{"compound": "cubic AlAs(110)/cubic GaAs(110) heterojunction", "method": "r2SCAN+rVV10 with dielectric-dependent hybrid r2SCAN band edges", "remark": "this method missed its lab check", "conduction band offset of AlAs with respect to GaAs [eV]": 0.21, "experimental value": "the interface of GaAs with AlAs: conduction band offset = 0.29 eV (AlAs's edge is the higher, 300 K)"}
{"compound": "orthorhombic Mo2C(101)/cubic ZrO2(111)", "method": "r2SCAN+rVV10", "remark": "this method failed a lab check: work of separation", "ideal work of separation [J m-2]": 1.86}
{"compound": "Al2O3 on top of AlGaAs2", "method": "r2SCAN with hybrid band edges", "remark": "a learned potential made the glass; this method failed its lab check", "conduction band offset of Al2O3 with respect to AlGaAs2 [eV]": 1.497, "valence band offset of AlGaAs2 with respect to Al2O3 [eV]": 4.017}
{"compound": "Zn(0001)/1L-ZrSe2", "method": "r2SCAN+rVV10", "unrelaxed work of separation W_sep [J m-2]": 0.588, "sheet-to-surface distance [Å]": 2.957, "contact work function [eV]": 4.298, "E_vac(with sheet) − E_vac(without sheet) [eV]": 0.790}